{"formula": "low-density amorphous SiO₂", "case": "reaction Si-O + NH3 → Si-NH2 + H-O of one molecule with one Si-O bond, mean over 3 typical bonds", "xc": "rev-vdW-DF2 on r²SCAN+rVV10 geometries", "remark": "barely checked against measurements; the glass is a bond-switching model; probably about 0.2 eV too low, to judge by coupled cluster on molecules", "energy of the activated complex relative to the free gas and the bare glass [eV]": 1.70}